DFT results

Lu5Sn3O [Fmmm] by r2SCAN+SOC -> near-Fermi-level density of states (DOS, window half-width ≈ 0.4 eV) 0.541 states/eV per atom
Co1 Ni4 [I4/m, #87] by PBEsol+DMFT -> largest screened d-shell local moment in the paramagnetic phase 1.313 Bohr magnetons, instantaneous d-shell moment (maximum over sites) 1.764 Bohr magnetons, quasiparticle mass enhancement factor m*/m_b 2.724
Pb4 S1 Se2 Te1 [P4/mmm, #123], (110) facet, slab thickness = 9.2 Å by HISS+SOC -> calculated minimum direct energy gap 0.286 eV
Ga1 In8 Pt3 [Pm-3m, #221], point defect Ni_{Pt}, sublattice concentration 1/6 by r2SCAN meta-GGA -> substitutional energy 1.32 eV
K2HgGeSe4 [I-42m], (100) surface, 15.9 Å film by BLYP -> ionization potential 5.00 eV
Au2BrI [P42cm] by rVV10 -> single-crystal elastic constant C13 17.76 GPa, single-crystal elastic constant C33 28.30 GPa, single-crystal elastic constant C44 8.53 GPa, Poisson's ratio (Voigt–Reuss–Hill average) 0.348
WTe2 [P-6m2] by rVV10 -> hole effective mass (harmonic mean over directions) 1.492 m_0
CdZn3S3Se [P3m1], neutral Cd-on-Zn antisite (next to 1 S and 3 Se), 32-atom cell by HSE12 -> calculated largest gap near E_F 2.699 eV, calculated gap between the highest occupied and lowest unoccupied levels 2.699 eV